Calculated properties

| Crystal | Symmetry | Case | Theory | Result | measured |
|---|---|---|---|---|---|
| OsSnNa2O6 | C2/m, #12 | - | r²SCAN | density 6.31 g/cm³; energy above competing phases 79 meV/atom; cohesive energy 4.61 eV/atom; states at Fermi level 0.12 per eV per atom | - |
| FeScSb2O6 | R3 | - | r²SCAN+U+rVV10 | density 4.72 g/cm³; energy above competing phases 56 meV/atom | - |
| CuSe4S2Br2 | P-1, #2 | - | r²SCAN+rVV10 | density 4.42 g/cm³; energy above competing phases 33 meV/atom; cohesive energy 2.77 eV/atom | - |
| AgBr | F-43m | - | r²SCAN | density 5.11 g/cm³; energy above competing phases 32 meV/atom; cohesive energy 2.52 eV/atom | AgBr (Fm-3m): density = 6.5 g/cm³ (298 K), cohesive energy = 118.7 kcal/mol (298 K) |
| In9B | P-1, #2 | - | r²SCAN | density 6.95 g/cm³; cohesive energy 2.75 eV/atom; states at Fermi level 0.35 per eV per atom | - |
| wurtzite HgSe | P6_3mc, #186 | - | r²SCAN | density 7.85 g/cm³; energy above competing phases 9 meV/atom; cohesive energy 1.75 eV/atom; states at Fermi level 0.01 per eV per atom | HgSe (F-43m): cohesive energy = 1.82 eV per atom (298 K); HgSe (tiemannite, F-43m): density = 8.266 g/cm³ |
| Co2Th | P4_332, #212 | - | r²SCAN | density 10.53 g/cm³; energy above competing phases 126 meV/atom; cohesive energy 5.13 eV/atom; states at Fermi level 0.77 per eV per atom | - |
| Ag5ZrAs2 | P2_1/m, #11 | without spin polarization | r²SCAN+rVV10 | density 8.95 g/cm³; cohesive energy 3.77 eV/atom; states at Fermi level 0.284 per eV per atom | - |
| ZrAlScSe5 | Pnma, #62 | - | r²SCAN+rVV10 | density 4.35 g/cm³; energy above competing phases 35 meV/atom; cohesive energy 4.92 eV/atom | - |
| FeYGeH | P4/nmm, #129 | - | r²SCAN | density 6.18 g/cm³; energy above competing phases -18 meV/atom; cohesive energy 4.38 eV/atom; states at Fermi level 0.07 per eV per atom | - |
| Ti3O5 | P-1, #2 | - | r²SCAN+U | density 4.24 g/cm³; energy above competing phases -16 meV/atom | Ti3O5 (monoclinic, C2/m): density = 4.24 g/cm³ (theoretical density) |
| Sn3Mn5Zr2 | I4/mmm, #139 | - | r²SCAN | density 7.08 g/cm³; energy above competing phases 22 meV/atom; cohesive energy 3.99 eV/atom; states at Fermi level 0.46 per eV per atom | - |
| InTaO2 | P21/m | - | r²SCAN | density 7.77 g/cm³; energy above competing phases 69 meV/atom; cohesive energy 6.11 eV/atom; states at Fermi level 0.17 per eV per atom | - |
| Cu2O5S | C2/c, #15 | - | r²SCAN+U | density 4.60 g/cm³; energy above competing phases 42 meV/atom | Cu2O5S (dolerophanite, C2/m): density = 4.171 g/cm³ (298 K, X-ray density, X-ray diffraction) |
| Os8NbTa | P4/m, #83 | - | r²SCAN | density 20.10 g/cm³; energy above competing phases 121 meV/atom; cohesive energy 7.88 eV/atom; states at Fermi level 0.78 per eV per atom | - |
| WRuCoTe6 | P-1, #2 | - | r²SCAN+rVV10 | density 8.41 g/cm³; energy above competing phases 63 meV/atom; cohesive energy 4.08 eV/atom; states at Fermi level 0.50 per eV per atom | - |
| W3O5 | C2/m, #12 | - | r²SCAN | density 10.57 g/cm³; energy above competing phases 140 meV/atom; cohesive energy 6.59 eV/atom; states at Fermi level 0.24 per eV per atom | - |
| Rb3SbTe4 | Cmc2_1, #36 | - | r²SCAN+rVV10 | density 4.44 g/cm³; energy above competing phases 22 meV/atom; cohesive energy 2.73 eV/atom | - |
| Sr3Co2O5Br2 | Imm2 | - | r²SCAN+U+rVV10 | density 5.27 g/cm³; energy above competing phases 21 meV/atom | - |
| Ni3GeO5 | C2/m, #12 | - | r²SCAN+U | density 6.11 g/cm³; energy above competing phases 67 meV/atom | - |
| GaCuO | P-3, #147 | - | r²SCAN | density 7.49 g/cm³; energy above competing phases 80 meV/atom; cohesive energy 4.32 eV/atom; states at Fermi level 0.14 per eV per atom | - |
| GeV3OS4 | C2/m, #12 | - | r²SCAN+rVV10 | density 4.28 g/cm³; energy above competing phases 80 meV/atom; cohesive energy 5.06 eV/atom | - |
| NiAs-type TiAs | - | - | r²SCAN | density 5.78 g/cm³; cohesive energy 4.83 eV/atom; states at Fermi level 0.799 per eV per atom | - |
| Zr2Cr3Si5 | Fmmm | - | r²SCAN | density 5.24 g/cm³; energy above competing phases 340 meV/atom; cohesive energy 4.71 eV/atom; states at Fermi level 0.50 per eV per atom | - |